Q: What does r²SCAN give for interstitial Ag in α-quartz SiO2 (P3221) (in its lowest form at each charge) (remark: one charge would lose its carrier to a band; not checked against measurements)?
A: The charge-state transition level (2+/1+) referenced to the VBM is -0.39 eV, the shift per unit pressure of the (+2/+1) defect level measured from the valence band edge, ET − EV is 59 meV/GPa and the pressure coefficient of the (+2/+1) transition level relative to the conduction band, as depth below the CBM is 34 meV/GPa.

Task: estimate the DD-r2SCAN result for a Cr atom occupying a Ga lattice site in zinc-blende gallium monoarsenide (F-43m) (M_tot = 2 μ_B at q = +1, M_tot = 3 μ_B at q = 0) (remark: may be a broken-symmetry spin state; such values missed their lab check).
Answer: vertical emission energy for recombination of a conduction band electron with the defect in charge state +1 1.05 eV, E_abs for electron photoemission to the conduction band from q = 0 (vertical) 1.32 eV and vertical photoionization energy for hole emission from charge state +1 0.30 eV

Q: What does ωB97X-D3(BJ) give for gaseous ZrH2Cl2⁺ (doublet, rearranged, cation of: dichlorodihydridozirconium)?
A: The per-atom Cl Hirshfeld spin population is 0.02.

Task: estimate the DFT-LDA result for Ge-doped tetragonal ZrO2 (P42/nmc) with 6.25% of the cation sites substituted (Zr30Ge2O64 SQS supercell, one configuration, matched to the polar phase's (111) plane at 0% biaxial strain, own lowest-energy orientation) (remark: not checked against measurements).
Answer: min(apc, bpc, cpc) 5.017 Å, middle pseudocubic lattice parameter 5.036 Å and long-axis lattice parameter of the pseudocubic cell 5.131 Å

Task: estimate the r2SCAN-D4//rev-vdW-DF2 result for solid Sc(C5Me5)2(allyl) (molecular crystal, sp. gr. I-4, Z(primitive) = 4, assumed isotypic with the Lu analogue) (remark: the same calculation in rev-vdW-DF2 missed its lab check on differences between like compounds).
Answer: magnitude of the static lattice energy (vibrations neglected) 113.6 kJ mol⁻¹, heat of sublimation at 298 K (approximated as static energy − 2RT) 108.7 kJ mol⁻¹ and van der Waals (D4) contribution to the static-lattice sublimation energy 76.8 kJ mol⁻¹

Task: estimate the GGA-PBEsol result for TiO2:Al,H (rutile, 1 Al_Ti + 1 H_i in 8 f.u.) (lowest-energy configuration sampled, (001) thin film at 0% biaxial epitaxial strain, space group P1, axes referred to ideal rutile with a ≤ b, monodomain at 0 K and constant strain) (remark: the same calculation in r2SCAN+rVV10 missed its lab check; undoped rutile TiO2 comes out much too soft).
Answer: relative permittivity normal to the film between −1 and +1 MV/cm 153, P_ind normal to the film (E = 1 MV/cm, stiffer sense) 13.39 μC/cm2 and ESD (1 MV/cm, field normal to film, stiffer sense) 6.21 J/cm³

Q: What does RPBE on rescaled r2SCAN geometries give for O trapped at a vacancy of W in WC (P-6m2) (O next to 5 W and 1 C, host C displaced off the lattice sites, including the vacancy's formation, O taken from H2O with release of H2, removed W referred to the pure element) (remark: not checked against measurements)?
A: The heat of solution without zero-point correction is 6.85 eV and the ΔE_sol (with r2SCAN ZPE correction) is 6.64 eV.

Q: What does ωB97M-V//ωB97X-D3(BJ) give for the polar dissociation of an isolated W(CO)2(N2) molecule to W(CO)(N2)⁻ and CO⁺ by electron impact (remark: not checked against measurements; spin-contaminated)?
A: The thermochemical onset at 0 K is 15.20 eV.